DFT results

Task: estimate the PET-MAD-S 1.6 (machine-learned potential) result for Ti2SiN (P63/mmc).
Answer: elastic constant C44 150.4 GPa, Poisson's ratio (Hill average) 0.244, longitudinal speed of sound in a polycrystal 8.152 km/s, transverse speed of sound in a polycrystal 4.742 km/s and elastic Debye temperature 676.7 K

Q: What does SevenNet-l3i5 (machine-learned potential) give for Cs2H6GeO6 (R-3) (remark: doubtful: it relaxed to a cell whose proportions differ from the given one's by over 8%)?
A: The elastic constant C44 is 3.97 GPa, the Poisson's ratio (Hill average) is 0.341, the longitudinal speed of sound in a polycrystal is 2.438 km/s, the transverse speed of sound in a polycrystal is 1.198 km/s and the elastic Debye temperature is 169.2 K.

Task: estimate the PET-OMAD-S (machine-learned potential) result for B$_{4}$PBiSb$_{2}$ (R3m).
Answer: elastic constant C44 56.08 GPa, Poisson's ratio (Hill average) 0.233, longitudinal speed of sound in a polycrystal 5.422 km/s, transverse speed of sound in a polycrystal 3.201 km/s and elastic Debye temperature 413.0 K

Task: estimate the PET-OMat-S (machine-learned potential) result for CoNi$_{5}$ (P$\bar{6}$m2).
Answer: elastic constant C44 61.64 GPa, Poisson's ratio (Hill average) 0.316, longitudinal speed of sound in a polycrystal 5.842 km/s, transverse speed of sound in a polycrystal 3.028 km/s and elastic Debye temperature 456.4 K